We ran optB86b-vdW on θ-TaN (P-6m2) and found that its calculated electronic band gap is 0.0 eV. Measurements on TaN (ε, hexagonal, P-62m) find a band gap of 0 eV (a metal, no gap).

We ran PBEsol on a neutral Cu vacancy (next to 12 Au) in Au8Cu3 (C2/m) (33-atom cell, Cu-rich) and found that its ΔEf is 0.6 eV.

We ran AM05+U on a neutral Vac(O) center (site 1 of 5) in Ni2VPO7 (Cm) (33-atom host supercell) and found that its net spin magnetization integrated over the cell is 12 Bohr magnetons and its largest local magnetic moment (spin contribution) is 1.814 Bohr magnetons.

We ran MVS on a neutral Ge(Pd) center in Sr2Pd3Ge (R-3m) (24-atom host supercell) and found that its electronic DOS in a window of about ±0.4 eV centered on the Fermi energy is 0.394 states/eV per atom.

We ran MS1 on the (001) surface of Ni2B (Pnma) (12.5 Å film) (remark: doubtful: it includes the strain energy of another functional's geometry) and found that its surface energy γ is 2.4 J/m^2.

When an ultrathin sheet of NiS2 (P2_1/c) (layer count 4) is calculated with HSE06, the calculated smallest direct gap is 1.942 eV.

When SrMgPd4Sn2 (R-3m) is calculated with HSE06 (remark: doubtful: it includes the strain energy of another functional's geometry), the enthalpy of formation is -0.8 eV/atom.

We ran HSE06 on Sc4GeAsTe2 (P2/m) and found that its electronic DOS in a window of about ±0.4 eV centered on the Fermi energy is 0.281 states/eV per atom.

We ran r2SCAN on Bi2Ge2O7 (C2/m) and found that its enthalpy of formation is -1.6 eV/atom.

We ran PBEsol on Ba3ZnN2O (P4/mmm) and found that its calculated electronic band gap is 0.3 eV.

We ran HSE06 on a Pb(As) center in lautite (CuAsS) (1 out of 16) and found that its electronic DOS in a window of about ±0.4 eV centered on the Fermi energy is 0.120 states/eV per atom.

We ran r²SCAN+D3(BJ) on a neutral C(S) center in Hf8C3N3S2 (P-3m1) (48-atom host supercell) and found that its electronic DOS in a window of about ±0.4 eV centered on the Fermi energy is 0.245 states/eV per atom.

We ran PBEsol on a substitutional boron impurity at the copper site in T′-lanthanum cuprate (I4/mmm) (1-in-5 replacement) and found that its electronic DOS in a window of about ±0.4 eV centered on the Fermi energy is 0.098 states/eV per atom.

We ran PBEsol on Ta3NbRu5Co (Cm) and found that its enthalpy of formation is -0.3 eV/atom.

We ran r2SCAN on Cd substituting for Al in Nb2AlC MAX phase (P63/mmc) (1 in 8) and found that its lattice parameter a is 3.111 Å, its unit-cell edge length c is 14.05 Å, its mean dopant–neighbour distance over the 12 closest atoms is 3.020 Å and its atomic volume change ΔΩ/Ω0 is 1.055 %.

We ran BEEF-vdW on a Ge(Si) center in Y2Cr2CSi2 (C2/m) (1 out of 8) and found that its electronic DOS in a window of about ±0.4 eV centered on the Fermi energy is 0.523 states/eV per atom.